DFT results

The reaction N-H* + HfI4 → N-HfI3* + HI on β-Si3N4(0001) with 6.0 OH and 6.0 NH per nm² (1.50 nm² cell) was studied in r2SCAN+rVV10 (remark: other bonds change too; the slab has a lower form), where its r(Hf–N) for the bond formed, product structure equals 2.13 Å.